r²SCAN+rVV10 gives Si/Ru(0001) (single adatom) (remark: the program warned about an electronic state) an E_hcp − E_fcc of -0.300 eV.